Within r²SCAN, Mg4P6N12Te (I-43m) is found to have an electron occupation of the 3p subshell per phosphorus atom of 1.4, a band center ε_3p − E_VBM of occupied P states of -6.87 eV, an electron occupation of the 2p subshell per nitrogen atom of 4.5, a band center ε_2p − E_VBM of occupied N states of -3.42 eV, an electron occupation of the 5s subshell per tellurium atom of 1.8 and a band center ε_5s − E_VBM of occupied Te states of -9.06 eV. Na6CrCl8 (I4/mmm) was studied in r2SCAN+U shifted to the HSE06 gap, where its long-wavelength limit of the optical refractive index n∞ equals 1.58, its ion-clamped dielectric constant equals 2.49, its 589 nm refractive index equals 1.60, its long-wavelength Δn equals 0.015, its Δn at 589 nm equals 0.015 and its V-number equals 46. Within r²SCAN, the V-Mo-Ir compound V2MoIr (P4/mmm) is found to have an average volume per atom of 14 Å3/atom. Within HSE06, C3H8MnN2O6 (Pna21) is found to have a max abs(m) in Mn atomic spheres of 4.29 μ_B. Within HSE06, Tl4VBr7 (thallium vanadium bromide) (C2/m) is found to have a computed min. direct gap of 1.61 eV and a computed Eg (with SOC) of 1.60 eV. Within r²SCAN, Sc2NbCo9 (R-3m) is found to have a heat of formation of -0.1 eV per atom. the Ta-Rh-Ir compound Ta5Rh4Ir (P4/mmm) was studied in r²SCAN, where its average Bader charge of Ta equals 1.13 e, its average Bader charge of Rh equals -1.09 e and its average Bader charge of Ir equals -1.30 e. Within r²SCAN, the Mn-Pt-Cu compound MnPt5Cu2 (I4/mmm) is found to have an average volume of manganese atoms by Bader partitioning of 9.5 Å3, an average volume of platinum atoms by Bader partitioning of 16.8 Å3 and an average volume of copper atoms by Bader partitioning of 10.2 Å3. Within r²SCAN, Cu3(PO4)2 (copper(II) phosphate) (P21/c) is found to have an effective mass of electrons at an angle of 6° to the crystallographic a axis of 9.8 mₑ, a conduction-band effective mass at 6° from the normal to the (001) plane of 25 mₑ and an effective mass of electrons along the crystallographic b axis of 46 mₑ. Within r²SCAN, the Cu-Zn-In compound Cu6Zn6In (Immm) is found to have a width of the hyperbolic region of 0.00 eV and an average interband dielectric loss factor ε″ over the 800–2500 nm band of 69. K4Np3VS8 (R-3m) was studied in r2SCAN+rVV10, where its NN V–S separation equals 2.66 Å, its NN Np–S separation equals 2.77 Å and its NN K–S separation equals 3.13 Å. K2PbAs2O7 (R32) was studied in r2SCAN shifted to the HSE06 gap, where its long-wavelength limit of the optical refractive index n∞ equals 1.73, its ion-clamped dielectric constant equals 3.01, its 589 nm refractive index equals 1.77, its long-wavelength Δn equals 0.021, its Δn at 589 nm equals 0.019 and its V-number equals 31. C15H11FO (Cc) was studied in r2SCAN with spin–orbit coupling, where its hole-band spin splitting equals 2 meV and its conduction-band spin splitting Δc equals 0.00 meV. La2Pt4AgP3 (P-4m2) was studied in r²SCAN, where its reflectance (λ = 450 nm) equals 45 %, its reflectance (λ = 550 nm) equals 44 %, its reflectance (λ = 633 nm) equals 43 % and its reflectance (λ = 650 nm) equals 42 %. TlTh2(PO4)3 (C2/c) was studied in r²SCAN, where its electron occupation of the 5f subshell per thorium atom equals 0.5, its band center ε_5f − E_VBM of occupied Th states equals -2.66 eV, its electron occupation of the 3p subshell per phosphorus atom equals 1.0, its band center ε_3p − E_VBM of occupied P states equals -5.15 eV, its electron occupation of the 2p subshell per oxygen atom equals 4.9 and its band center ε_2p − E_VBM of occupied O states equals -2.81 eV. Within r²SCAN, the La-In compound La3In4 (Immm) is found to have a NN In–In separation of 2.76 Å and a NN La–In separation of 3.40 Å. Within r²SCAN, Föppl-structure lithium peroxide is found to have a Vzz(O) of 30.7 ×10²¹ V/m², an O quadrupolar asymmetry parameter ηQ of 0.00, an absolute value of eQV_zz/h at the oxygen nucleus of 19.0 MHz and a highest nuclear quadrupole resonance frequency of oxygen of 5.70 MHz. Within r²SCAN, NaBi3O4I2 (Amm2) is found to have a NN Bi–O separation of 2.23 Å, a NN Na–O separation of 2.39 Å, a NN Na–I separation of 3.55 Å and a NN Bi–I separation of 3.58 Å. Within HSE06, Pd2S3 (palladium sulfide) (Pmmn) is found to have a computed min. direct gap of 1.22 eV and a computed Eg (with SOC) of 1.06 eV. Ca2HgAs2 (calcium mercury arsenide) (Cmc21) was studied in r2SCAN+rVV10, where its modulus of elasticity in shear equals 28.1 GPa, its Young's modulus E equals 70.4 GPa, its Poisson's ratio σ equals 0.26, its ρ equals 5.74 g/cc, its modulus of hydrostatic compression equals 43.8 GPa and its universal anisotropy index (5G_V/GR + KV/KR − 6) equals 1.2. SrCo2O4 (strontium cobalt oxide) (Pmmn) was studied in r2SCAN+U shifted to the HSE06 gap, where its long-wavelength limit of the optical refractive index n∞ equals 2.16, its ion-clamped dielectric constant equals 4.66, its 589 nm refractive index equals 2.24, its long-wavelength Δn equals 0.129, its Δn at 589 nm equals 0.152 and its V-number equals 20. the Nb-Mn-Al compound Nb3Mn2Al3 (Immm) was studied in r²SCAN, where its Vzz(Mn) equals -0.66 ×10²¹ V/m², its Mn quadrupolar asymmetry parameter ηQ equals 0.54, its absolute value of eQV_zz/h at the manganese nucleus equals 5.28 MHz and its highest nuclear quadrupole resonance frequency of manganese equals 1.51 MHz. Within r²SCAN, Li2UGeSe4 (P2/m) is found to have an electron occupation of the 6d subshell per uranium atom of 2.4, an electron occupation of the 5f subshell per uranium atom of 2.9, a band center ε_5f − E_VBM of occupied U states of -0.91 eV, an electron occupation of the 4s subshell per germanium atom of 1.9, a band center ε_4s − E_VBM of occupied Ge states of -6.68 eV and an electron occupation of the 4p subshell per germanium atom of 1.8. the Zr-Rh-Zn compound Zr6RhZn (R-3) was studied in r²SCAN, where its lightness (L*) equals 84, its CIELAB a* equals 0.00, its b* value equals 6 and its chroma in the CIE L*a*b* colour space equals 6. Ag3Sb3O6(PO4)2 (P21/c) was studied in r²SCAN, where its effective mass of electrons equals 0.36 mₑ. the Sr-Cu-Ga compound SrCu2Ga3 (Cmcm) was studied in r²SCAN, where its average volume per atom equals 18 Å3/atom. La3Co4Sn4 (I-43m) was studied in r²SCAN, where its electron occupation of the 5d subshell per lanthanum atom equals 2.3, its La 5d-band center vs. EF (occupied states) equals -2.42 eV, its electron occupation of the 4f subshell per lanthanum atom equals 0.2, its La 4f-band center vs. EF (occupied states) equals -1.46 eV, its electron occupation of the 3d subshell per cobalt atom equals 7.8 and its Co 3d-band center vs. EF (occupied states) equals -2.19 eV. Within r2SCAN+rVV10, GaBr (gallium(I) bromide) (C2/m) is found to have an electron occupation of the 4s subshell per gallium atom of 1.2, a band center ε_4s − E_VBM of occupied Ga states of -6.71 eV, an electron occupation of the 4p subshell per gallium atom of 1.7, an electron occupation of the 4p subshell per bromine atom of 5.3 and a band center ε_4p − E_VBM of occupied Br states of -3.99 eV. Within r²SCAN, LiBa2TcH6 (P-3m1) is found to have a dE_g/dP of 67.1 meV/GPa, a computed band gap volume deformation potential of -2.63 eV, a computed change in the smallest direct energy gap per unit volumetric strain of -2.09 eV and a modulus of hydrostatic compression of 39.2 GPa. In3SbTe6 (P21/m) was studied in r2SCAN+rVV10, where its convex hull distance ΔE_hull equals 62 meV atom⁻¹, its energy of cohesion equals 2.86 eV per atom, its ρ equals 6.28 g/cc and its formation energy per atom including spin-orbit coupling equals -0.281 eV per atom. the La-Cu-Ga compound La3Cu2Ga4 (C2/m) was studied in r²SCAN, where its lanthanum 5d density of states at the Fermi energy per eV per lanthanum atom equals 0.79, its lanthanum 4f density of states at the Fermi energy per eV per lanthanum atom equals 0.087, its copper 3d density of states at the Fermi energy per eV per copper atom equals 0.13, its gallium 4s density of states at the Fermi energy per eV per gallium atom equals 0.025 and its gallium 4p density of states at the Fermi energy per eV per gallium atom equals 0.60. the Sr-Ag-Sn compound Sr2Ag3Sn (Pmc21) was studied in r²SCAN, where its plasma energy equals 2.72 eV, its root mean square (RMS) electron velocity on the Fermi surface equals 3.42 ×10⁵ m/s, its electrical resistivity times electron MFP equals 25.8 ×10⁻¹⁶ Ω m², its min. plasma freq. equals 2.03 eV, its ħω_p (max) equals 3.22 eV and its ρλ along the most favorable axis equals 19.5 ×10⁻¹⁶ Ω m².